Calculated properties

When TaAu (space group Pmmn) is calculated with TPSS (remark: doubtful: it includes the strain energy of another functional's geometry), the E_f is -0.09 eV atom⁻¹.
We ran r2SCAN+rVV10 on Ag2Al5 (space group C2/m) (on the lattice of Co2Al5) and found that its N(E) within ~0.2 eV of EF is 0.291 states/eV per atom.
When LaScPt2 (space group Amm2) is calculated with r2SCAN+SOC, the computed electronic band gap is 0.00 eV.
We ran BEEF-vdW on SrRuTeO6 (space group P312) and found that its elastic tensor component C44 is 36.04 GPa, its highest spin moment of any atom is 1.473 μ_B, its isotropic Poisson ratio (VRH) is 0.298, its longitudinal acoustic velocity (polycrystalline average) is 5.349 km s⁻¹, its transverse wave speed cT in a polycrystalline solid is 2.870 km s⁻¹ and its Debye characteristic temperature from elastic data is 388.9 K.
When TiAu4 (space group I4/m) is calculated with vdW-DF-C09 (remark: doubtful: it includes the strain energy of another functional's geometry), the E_f is -0.30 eV atom⁻¹.
We ran MACE-MPA-0+D3(BJ) (machine-learned potential) on Lu2Sc2S3O4 (space group Amm2) and found that its E_f is -3.03 eV atom⁻¹.
When Na2VI3F (space group Immm) is calculated with r2SCAN, the E_f is -1.64 eV atom⁻¹.
When MoAu2 (space group C2/c) is calculated with HSE06 (remark: doubtful: it includes the strain energy of another functional's geometry), the E_f is 0.44 eV atom⁻¹.
When TaSi5C4Ge2 (space group P3m1) is calculated with HSE06, the N(E) within ~0.4 eV of EF is 0.231 states/eV per atom.
When NaAlS2 (space group I-42d) is calculated with r2SCAN, the atomic volume is 22.5 Å3/atom.
We ran vdW-DF-cx on Ta2Co (space group I4/mcm) (biaxially strained by +2% in the (110) plane, cell otherwise fixed) (remark: doubtful: the average over energy may be far from the value at the Fermi level itself, and can even change the other way) and found that its N(E) within ~0.2 eV of EF is 0.926 states/eV per atom.
We ran rigid-ion Morse (force field) on Ca2Sn3O8 (space group C2/m) (-2% uniaxial strain along [010]) and found that its atomic volume is 13.8 Å3/atom.
When SrAgGa2Sn (space group Imm2) is calculated with BLYP, the atomic volume is 26.4 Å3/atom.
When LaPbSbO6 (space group P312) is calculated with PBEsol, the computed electronic band gap is 2.19 eV.
When K2HOCl (space group P21/m) (+2% strain applied along the [001] axis) is calculated with MACE-MPA-0 (machine-learned potential), the atomic volume is 22.5 Å3/atom.
When Mo6CoCu (space group Pm-3) is calculated with PBEsol, the atomic volume is 14.2 Å3/atom.
We ran LDA on Zn2STe (space group P3m1) (-2.4% biaxial strain in the (11-20) plane) (remark: doubtful: the gap is so narrow that the bands may be crossed or inverted) and found that its computed electronic band gap is 0.06 eV. As measured, unstrained ZnS0.5Te0.5 (alloy) has a band gap of 2.36 eV.
We ran MGGAC on Ce2N2S (space group P-3m1) and found that its CBM effective mass is 3.42 m₀.
When SrNi3 (space group R-3m) is calculated with OFR2, the atomic volume is 17.7 Å3/atom.
We ran HSE06 on Cd3ZnTe3S (space group Pmm2) (-1% strain applied along the [001] axis) and found that its atomic volume is 30.8 Å3/atom.
When Ta3Ga2B2 (space group Immm) is calculated with HSE06, the atomic volume is 13.1 Å3/atom.
We ran SevenNet-0 (machine-learned potential) on Pb3Hf2O7 (space group I4/mmm) (lattice fixed to that of Ba3Hf2O7) (remark: without LO-TO splitting) and found that its highest phonon wavenumber at q = 0 (without LO–TO splitting) is 616 cm-1.
When Ga2AlP3 (space group P3m1) is calculated with r2SCAN, the computed min. direct gap is 2.376 eV.
We ran HISS on Zr2IrCo3 (space group R-3m) and found that its atomic volume is 14.1 Å3/atom.
We ran r2SCAN on Cd3In2GaP3Se3 (space group Cm) and found that its computed min. direct gap is 1.006 eV.
We ran PBEsol on Ru2PtPd (space group P4/mmm) (lattice fixed to that of Fe2PtPd) and found that its N(E) within ~0.2 eV of EF is 1.312 states/eV per atom and its ⟨vF⟩ is 4.192 10⁵ m/s.
We ran MACE-MPA-0 (machine-learned potential) on Ag2CoSn (space group P63/mmc) (on the lattice of Mg2CoSn) and found that its frequency of the lowest Γ-point optical mode (negative values denote imaginary frequencies) is 54.31 cm-1.
We ran HSE06 on CdCN2 (space group R-3m) and found that its computed min. direct gap is 3.696 eV.
When Rh4Cu (space group I4/m) is calculated with PBEsol, the elastic tensor component C33 is 390.1 GPa, the elastic tensor component C44 is 167.3 GPa, the highest zone-center phonon frequency of the computed cell is 231.4 cm-1, the isotropic Poisson ratio (VRH) is 0.288, the longitudinal acoustic velocity (polycrystalline average) is 6.071 km s⁻¹ and the transverse wave speed cT in a polycrystalline solid is 3.313 km s⁻¹.
We ran PBEsol on V6CO2 (space group P-31m) and found that its bulk modulus B0 is 257 GPa.
We ran LDA on L12 TiIr3 (space group Pm-3m) and found that its frequency of the lowest Γ-point optical mode (negative values denote imaginary frequencies) is 134.9 cm-1.
When InGaI6 (space group C2) is calculated with RS-DDH+SOC, the computed electronic band gap is 2.18 eV.